Computed values

PET-OMat-S (machine-learned potential) predicts that tetragonal gallium aluminum nitride GaAlN2 (space group P4/nmm, no. 129) (4 GPa) has a mean lattice thermal conductivity at 300 K of 15.94 W/(m K), a lattice thermal conductivity across the c axis at 300 K of 16.91 W/(m K), a lattice thermal conductivity along the c axis at 300 K of 14.00 W/(m K) and a mean lattice thermal conductivity at 300 K with a single isotope of each element of 16.03 W/(m K). DFT (PBEsol) gives cubic strontium aluminum vanadium oxide Sr2AlVO6 (space group Fm-3m, no. 225) (remark: doubtful) a mean lattice thermal conductivity at 300 K of 8.143 W/(m K) and a mean lattice thermal conductivity at 300 K with a single isotope of each element of 8.157 W/(m K). DFT (PBEsol) gives trigonal aluminum silver indium oxide AlAg2InO4 (space group P-3m1, no. 164) (remark: doubtful) a mean lattice thermal conductivity at 300 K of 15.19 W/(m K), a lattice thermal conductivity across the c axis at 300 K of 13.92 W/(m K) and a mean lattice thermal conductivity at 300 K with a single isotope of each element of 15.28 W/(m K). DFT (PBEsol) predicts that tetragonal strontium calcium oxide SrCaO2 (space group P4/nmm, no. 129) ((4+4) SL) has a mean lattice thermal conductivity at 300 K of 6.049 W/(m K), a lattice thermal conductivity across the c axis at 300 K of 6.406 W/(m K), a lattice thermal conductivity along the c axis at 300 K of 5.335 W/(m K) and a mean lattice thermal conductivity at 300 K with a single isotope of each element of 6.069 W/(m K).